Calculated properties

| Crystal | System | Method | Magnetic moment [Bohr magnetons per atom] |
|---|---|---|---|
| Li2NiO2 | slab model of the (0001) surface, thickness ≈ 10 Å | AM05 | 0.40 |